r2SCAN+rVV10 run on a shorted capacitor of wurtzite GaN (0001) between Ti-ended TiC(111) electrodes, 8 cation planes thick, rock-salt TiC strained to fit the film, abrupt single-domain model, planes counted from the interface that the polarization points away from (remark: not checked against measurements) finished: polar cation–anion off-centring along the film normal in cation layer 7 = 0.68 Å, polar cation–anion off-centring along the film normal in cation layer 8 = -0.99 Å
r2SCAN+rVV10 run on w-Al0.75Sc0.25N(0001) capacitor (W(110) electrodes, shorted, V = 0), 8 cation planes thick, ordered alloy with zigzag chains of the rarer cation, bcc W strained to fit the film, abrupt single-domain model, planes counted from the interface that the polarization points away from (remark: not checked against measurements; the electrode is strained by up to 6.7%) finished: polar cation–anion off-centring along the film normal in cation layer 7 = 0.57 Å, polar cation–anion off-centring along the film normal in cation layer 8 = 0.61 Å
r2SCAN+rVV10 run on a shorted capacitor of tetragonal (P4mm) PbTiO3 (001) between Rh(001) electrodes, 17 cation planes thick, ending in PbO, fcc Rh strained to fit the film, abrupt single-domain model, planes counted from the interface that the polarization points away from (remark: not checked against measurements) finished: polar cation–anion off-centring along the film normal in cation layer 7 = 0.47 Å, polar cation–anion off-centring along the film normal in cation layer 8 = 0.34 Å, polar cation–anion off-centring along the film normal in cation layer 9 = 0.47 Å, polar cation–anion off-centring along the film normal in cation layer 10 = 0.34 Å, polar cation–anion off-centring along the film normal in cation layer 11 = 0.47 Å, polar cation–anion off-centring along the film normal in cation layer 12 = 0.34 Å
r2SCAN+rVV10 run on w-Al0.67Sc0.33N(0001) capacitor (Ta(110) electrodes, shorted, V = 0), 8 cation planes thick, ordered alloy with zigzag chains of the rarer cation, bcc Ta strained to fit the film, single domain, planes counted from the interface that the polarization points away from (remark: not checked against measurements; the electrode is strained by up to 5.2%; an interface reacted) finished: polar cation–anion off-centring along the film normal in cation layer 7 = 0.50 Å, polar cation–anion off-centring along the film normal in cation layer 8 = 0.50 Å
r2SCAN+rVV10 run on wurtzite-phase AlN (0001) layer between two grounded Ta-terminated TaC (111) contacts, 8 cation layers thick, TaC (NaCl structure) strained to the film's in-plane lattice, single-domain state, abrupt interfaces, layer 1 on the negative bound-charge side (remark: not checked against measurements) finished: polar cation–anion off-centring along the film normal in cation layer 7 = 0.57 Å, polar cation–anion off-centring along the film normal in cation layer 8 = 0.61 Å
r2SCAN+rVV10 run on a shorted capacitor of wurtzite AlN (0001) between N-ended NbN(111) electrodes, 8 cation planes thick, rock-salt NbN strained to fit the film, abrupt single-domain model, planes counted from the interface that the polarization points away from (remark: not checked against measurements; an electrode reconstructed) finished: polar cation–anion off-centring along the film normal in cation layer 7 = 0.57 Å, polar cation–anion off-centring along the film normal in cation layer 8 = 0.56 Å
r2SCAN+rVV10 run on a shorted capacitor of tetragonal (P4mm) BaTiO3 (001) between Ir-ended IrAl(001) electrodes, 16 cation planes thick, ending in TiO2 below and BaO above, CsCl-type IrAl strained to fit the film, abrupt single-domain model, polarized away from the top interface, planes counted from the interface that the polarization points away from (remark: not checked against measurements; the electrode is strained by up to 6.2%) finished: polar cation–anion off-centring along the film normal in cation layer 7 = 0.12 Å, polar cation–anion off-centring along the film normal in cation layer 8 = 0.14 Å, polar cation–anion off-centring along the film normal in cation layer 9 = 0.12 Å, polar cation–anion off-centring along the film normal in cation layer 10 = 0.13 Å, polar cation–anion off-centring along the film normal in cation layer 11 = 0.11 Å, polar cation–anion off-centring along the film normal in cation layer 12 = 0.13 Å
r2SCAN+rVV10 run on short-circuited Pt(001)/PbTiO3(001)/Pt(001) capacitor with a tetragonal P4mm film, 17 cation planes thick, ending in TiO2, fcc Pt strained to fit the film, abrupt single-domain model, with Sn in place of all the outermost cations at its top interface, polarized toward the top interface, planes counted from the interface that the polarization points away from (remark: not checked against measurements) finished: polar cation–anion off-centring along the film normal in cation layer 7 = 0.40 Å, polar cation–anion off-centring along the film normal in cation layer 8 = 0.58 Å, polar cation–anion off-centring along the film normal in cation layer 9 = 0.40 Å, polar cation–anion off-centring along the film normal in cation layer 10 = 0.59 Å, polar cation–anion off-centring along the film normal in cation layer 11 = 0.40 Å, polar cation–anion off-centring along the film normal in cation layer 12 = 0.58 Å
r2SCAN+rVV10 run on shorted AlN thin-film capacitor (wurtzite structure, (0001) orientation) with MoN(0001) electrodes terminated by molybdenum, t = 8 cation planes, MoN (NiAs type) strained to film, abrupt, single-domain, planes numbered along +P (remark: not checked against measurements) finished: polar cation–anion off-centring along the film normal in cation layer 7 = 0.60 Å, polar cation–anion off-centring along the film normal in cation layer 8 = 0.64 Å
r2SCAN+rVV10 run on a shorted capacitor of wurtzite Zn0.67Mg0.33O (0001) between N-ended NbN(111) electrodes, 8 cation planes thick, ordered alloy with zigzag chains of the rarer cation, rock-salt NbN strained to fit the film, abrupt single-domain model, planes counted from the interface that the polarization points away from (remark: not checked against measurements; an electrode reconstructed) finished: polar cation–anion off-centring along the film normal in cation layer 7 = 0.61 Å, polar cation–anion off-centring along the film normal in cation layer 8 = 0.63 Å
r2SCAN+rVV10 run on WZ AlN(0001) between (0001)-oriented hafnium plates with no voltage across them, 8 cation planes thick, hcp Hf strained to fit the film, single domain, planes counted from the interface that the polarization points away from (remark: not checked against measurements; an interface reacted) finished: polar cation–anion off-centring along the film normal in cation layer 7 = 0.59 Å, polar cation–anion off-centring along the film normal in cation layer 8 = 0.62 Å
r2SCAN+rVV10 run on a shorted capacitor of wurtzite AlN (0001) between Ti-ended TiN(111) electrodes, 10 cation planes thick, rock-salt TiN strained to fit the film, abrupt single-domain model, planes counted from the interface that the polarization points away from (remark: not checked against measurements) finished: polar cation–anion off-centring along the film normal in cation layer 7 = 0.59 Å, polar cation–anion off-centring along the film normal in cation layer 8 = 0.59 Å, polar cation–anion off-centring along the film normal in cation layer 9 = 0.59 Å, polar cation–anion off-centring along the film normal in cation layer 10 = 0.63 Å
r2SCAN+rVV10 run on a shorted capacitor of wurtzite Al0.67Sc0.33N (0001) between Hf-ended HfN(111) electrodes, 8 cation planes thick, ordered alloy with zigzag chains of the rarer cation, rock-salt HfN strained to fit the film, abrupt single-domain model, planes counted from the interface that the polarization points away from (remark: not checked against measurements) finished: polar cation–anion off-centring along the film normal in cation layer 7 = 0.48 Å, polar cation–anion off-centring along the film normal in cation layer 8 = 0.45 Å
r2SCAN+rVV10 run on w-AlN(0001) capacitor (Al(111) electrodes, shorted, V = 0), 8 cation planes thick, fcc Al strained to fit the film, abrupt single-domain model, polarized from bottom to top, with one N moved from the film's outermost layer into the electrode at the bottom interface, one per 58 Å², neutral cell, planes counted from the interface that the polarization points away from (remark: not checked against measurements; an electrode reconstructed) finished: polar cation–anion off-centring along the film normal in cation layer 7 = 0.59 Å, polar cation–anion off-centring along the film normal in cation layer 8 = 0.62 Å
r2SCAN+rVV10 run on (0001) slab of AlN in the wurtzite structure between the NiO2 faces of shorted LaNiO3(001) electrodes, 8 cation planes thick, cubic perovskite LaNiO3 strained to fit the film, single domain, planes counted from the interface that the polarization points away from (remark: not checked against measurements; an electrode reconstructed; an interface reacted) finished: polar cation–anion off-centring along the film normal in cation layer 7 = 0.59 Å, polar cation–anion off-centring along the film normal in cation layer 8 = 0.60 Å
r2SCAN+rVV10 run on a shorted capacitor of tetragonal (P4mm) BaTiO3 (001) between Pt(001) electrodes, 9 cation planes thick, ending in BaO, fcc Pt strained to fit the film, abrupt single-domain model, planes counted from the interface that the polarization points away from (remark: not checked against measurements) finished: polar cation–anion off-centring along the film normal in cation layer 7 = 0.17 Å, polar cation–anion off-centring along the film normal in cation layer 8 = 0.16 Å, polar cation–anion off-centring along the film normal in cation layer 9 = 0.20 Å
r2SCAN+rVV10 run on short-circuited Au(001)/KNbO3(001)/Au(001) capacitor with a tetragonal P4mm film, 17 cation planes thick, ending in KO, fcc Au strained to fit the film, abrupt single-domain model, planes counted from the interface that the polarization points away from (remark: not checked against measurements) finished: polar cation–anion off-centring along the film normal in cation layer 7 = 0.08 Å, polar cation–anion off-centring along the film normal in cation layer 8 = 0.13 Å, polar cation–anion off-centring along the film normal in cation layer 9 = 0.08 Å, polar cation–anion off-centring along the film normal in cation layer 10 = 0.13 Å, polar cation–anion off-centring along the film normal in cation layer 11 = 0.08 Å, polar cation–anion off-centring along the film normal in cation layer 12 = 0.13 Å
r2SCAN+rVV10 run on wurtzite-phase GaN (0001) layer between two grounded N-terminated ZrN (111) contacts, 8 cation layers thick, ZrN (NaCl structure) strained to the film's in-plane lattice, single-domain state, abrupt interfaces, layer 1 on the negative bound-charge side (remark: not checked against measurements) finished: polar cation–anion off-centring along the film normal in cation layer 7 = 0.65 Å, polar cation–anion off-centring along the film normal in cation layer 8 = 0.65 Å
r2SCAN+rVV10 run on short-circuited metal-ferroelectric-metal capacitor of P4mm BaTiO3(001) with SrO-terminated SrRuO3(001) as the metal, 17 cation planes thick, ending in TiO2, cubic perovskite SrRuO3 strained to fit the film, abrupt single-domain model, with Al in place of all the outermost cations at its top interface, polarized toward the top interface, planes counted from the interface that the polarization points away from (remark: not checked against measurements) finished: polar cation–anion off-centring along the film normal in cation layer 7 = 0.14 Å, polar cation–anion off-centring along the film normal in cation layer 8 = 0.12 Å, polar cation–anion off-centring along the film normal in cation layer 9 = 0.14 Å, polar cation–anion off-centring along the film normal in cation layer 10 = 0.12 Å, polar cation–anion off-centring along the film normal in cation layer 11 = 0.14 Å, polar cation–anion off-centring along the film normal in cation layer 12 = 0.12 Å
r2SCAN+rVV10 run on shorted TiN/BaTiO3/TiN ferroelectric capacitor (tetragonal P4mm film, all layers (001)-oriented), 16 cation planes thick, ending in TiO2 below and BaO above, rock-salt TiN strained to fit the film, abrupt single-domain model, polarized away from the top interface, planes counted from the interface that the polarization points away from (remark: not checked against measurements; the electrode is strained by up to 6.1%) finished: polar cation–anion off-centring along the film normal in cation layer 7 = 0.14 Å, polar cation–anion off-centring along the film normal in cation layer 8 = 0.15 Å, polar cation–anion off-centring along the film normal in cation layer 9 = 0.12 Å, polar cation–anion off-centring along the film normal in cation layer 10 = 0.13 Å, polar cation–anion off-centring along the film normal in cation layer 11 = 0.10 Å, polar cation–anion off-centring along the film normal in cation layer 12 = 0.11 Å
r2SCAN+rVV10 run on wurtzite-phase Ga0.67Sc0.33N (0001) layer between two grounded Nb-terminated NbN (111) contacts, NbN in the rock-salt structure constrained to the film's in-plane cell, ordered alloy 8 cationic layers thick with minority cations along zigzag chains, one domain, sharp interfaces, polarization directed away from the electrode next to the first layer (remark: not checked against measurements; the electrode is strained by up to 6.2%) finished: polar cation–anion off-centring along the film normal in cation layer 7 = 0.60 Å, polar cation–anion off-centring along the film normal in cation layer 8 = 0.57 Å
r2SCAN+rVV10 run on shorted Al0.67Sc0.33N thin-film capacitor (wurtzite structure, (0001) orientation) with ZrB2(0001) electrodes terminated by boron, 8 cation planes thick, ordered alloy with zigzag chains of the rarer cation, AlB2-type ZrB2 strained to fit the film, abrupt single-domain model, planes counted from the interface that the polarization points away from (remark: not checked against measurements) finished: polar cation–anion off-centring along the film normal in cation layer 7 = 0.53 Å, polar cation–anion off-centring along the film normal in cation layer 8 = 0.55 Å
r2SCAN+rVV10 run on a shorted capacitor of wurtzite Al0.67Sc0.33N (0001) on Ti-ended TiN(111) and under Al(111), 8 cation planes thick, ordered alloy with zigzag chains of the rarer cation, rock-salt TiN and fcc Al strained to fit the film, abrupt single-domain model, polarized toward the top interface, planes counted from the interface that the polarization points away from (remark: not checked against measurements; the bottom electrode is strained by up to 5.6%) finished: polar cation–anion off-centring along the film normal in cation layer 7 = 0.51 Å, polar cation–anion off-centring along the film normal in cation layer 8 = 0.56 Å
r2SCAN+rVV10 run on short-circuited Al(001)/KNbO3(001)/Al(001) capacitor with a tetragonal P4mm film, 16 cation planes thick, ending in NbO2 below and KO above, fcc Al strained to fit the film, abrupt single-domain model, polarized away from the top interface, planes counted from the interface that the polarization points away from (remark: not checked against measurements; an electrode reconstructed) finished: polar cation–anion off-centring along the film normal in cation layer 7 = 0.07 Å, polar cation–anion off-centring along the film normal in cation layer 8 = 0.12 Å, polar cation–anion off-centring along the film normal in cation layer 9 = 0.07 Å, polar cation–anion off-centring along the film normal in cation layer 10 = 0.12 Å, polar cation–anion off-centring along the film normal in cation layer 11 = 0.07 Å, polar cation–anion off-centring along the film normal in cation layer 12 = 0.10 Å
r2SCAN+rVV10 run on shorted Al0.67Sc0.33N thin-film capacitor (wurtzite structure, (0001) orientation) with TiB2(0001) electrodes terminated by boron, 8 cation planes thick, ordered alloy with zigzag chains of the rarer cation, AlB2-type TiB2 strained to fit the film, abrupt single-domain model, planes counted from the interface that the polarization points away from (remark: not checked against measurements; the electrode is strained by up to 6.8%; an electrode reconstructed) finished: polar cation–anion off-centring along the film normal in cation layer 7 = 0.54 Å, polar cation–anion off-centring along the film normal in cation layer 8 = 0.60 Å
r2SCAN+rVV10 run on short-circuited Pd(001)/BaTiO3(001)/Pd(001) capacitor with a tetragonal P4mm film, 17 cation planes thick, ending in BaO, fcc Pd strained to fit the film, abrupt single-domain model, planes counted from the interface that the polarization points away from (remark: not checked against measurements) finished: polar cation–anion off-centring along the film normal in cation layer 7 = 0.11 Å, polar cation–anion off-centring along the film normal in cation layer 8 = 0.13 Å, polar cation–anion off-centring along the film normal in cation layer 9 = 0.11 Å, polar cation–anion off-centring along the film normal in cation layer 10 = 0.13 Å, polar cation–anion off-centring along the film normal in cation layer 11 = 0.11 Å, polar cation–anion off-centring along the film normal in cation layer 12 = 0.13 Å
r2SCAN+rVV10 run on a shorted capacitor of tetragonal (P4mm) PbTiO3 (001) between RuO2-ended SrRuO3(001) electrodes, 13 cation planes thick, ending in PbO, cubic perovskite SrRuO3 strained to fit the film, abrupt single-domain model, planes counted from the interface that the polarization points away from (remark: not checked against measurements) finished: polar cation–anion off-centring along the film normal in cation layer 7 = 0.25 Å, polar cation–anion off-centring along the film normal in cation layer 8 = 0.21 Å, polar cation–anion off-centring along the film normal in cation layer 9 = 0.26 Å, polar cation–anion off-centring along the film normal in cation layer 10 = 0.21 Å, polar cation–anion off-centring along the film normal in cation layer 11 = 0.26 Å, polar cation–anion off-centring along the film normal in cation layer 12 = 0.21 Å
r2SCAN+rVV10 run on wurtzite-phase Zn0.67Mg0.33O (0001) layer between two grounded N-terminated TaN (111) contacts, TaN in the rock-salt structure constrained to the film's in-plane cell, ordered alloy 8 cationic layers thick with minority cations along zigzag chains, one domain, sharp interfaces, polarization directed away from the electrode next to the first layer (remark: not checked against measurements; an electrode reconstructed) finished: polar cation–anion off-centring along the film normal in cation layer 7 = 0.62 Å, polar cation–anion off-centring along the film normal in cation layer 8 = 0.63 Å
r2SCAN+rVV10 run on w-Al0.67Sc0.33N(0001) capacitor (Rh(110) electrodes, shorted, V = 0), 8 cation layers thick, ordered alloy with zigzag minority-cation chains, fcc Rh strained to match the film, abrupt interfaces, single domain, layers numbered from the interface the polarization points away from (remark: not checked against measurements; the electrode is strained by up to 5.0%) finished: polar cation–anion off-centring along the film normal in cation layer 7 = 0.46 Å, polar cation–anion off-centring along the film normal in cation layer 8 = 0.49 Å
r2SCAN+rVV10 run on w-AlN(0001) capacitor (Pt(001) electrodes, shorted, V = 0), monodomain ferroelectric 8 cation layers thick, fcc Pt strained to be commensurate with it, sharp interfaces, layers indexed from the interface where P points into the film (remark: not checked against measurements) finished: polar cation–anion off-centring along the film normal in cation layer 7 = 0.59 Å, polar cation–anion off-centring along the film normal in cation layer 8 = 0.62 Å
r2SCAN+rVV10 run on shorted Ga0.67Sc0.33N thin-film capacitor (wurtzite structure, (0001) orientation) with MoN(0001) electrodes terminated by molybdenum, 8 cation planes thick, ordered alloy with zigzag chains of the rarer cation, NiAs-type MoN strained to fit the film, single domain, planes counted from the interface that the polarization points away from (remark: not checked against measurements; an interface reacted) finished: polar cation–anion off-centring along the film normal in cation layer 7 = 0.63 Å, polar cation–anion off-centring along the film normal in cation layer 8 = -1.41 Å
r2SCAN+rVV10 run on wurtzite-phase Al0.67Sc0.33N (0001) layer between two grounded Ta-terminated TaN (111) contacts, TaN in the rock-salt structure constrained to the film's in-plane cell, ordered alloy 8 cationic layers thick with minority cations along zigzag chains, one domain, sharp interfaces, polarization directed away from the electrode next to the first layer (remark: not checked against measurements; the electrode is strained by up to 5.4%) finished: polar cation–anion off-centring along the film normal in cation layer 7 = 0.47 Å, polar cation–anion off-centring along the film normal in cation layer 8 = 0.44 Å